| Compound | Space group | Theory | Remark | Largest atomic moment [μB] | Magnetisation [T] | Size of the spin polarisation at Fermi level [%] | Lead of parallel spins over the best other order [meV per magnetic atom] |
|---|---|---|---|---|---|---|---|
| CoSc₆Te₂ | P6̄2m | r2SCAN+rVV10 | the magnetic order is undecided | 0.81 | 0.10 | 11 | 3 |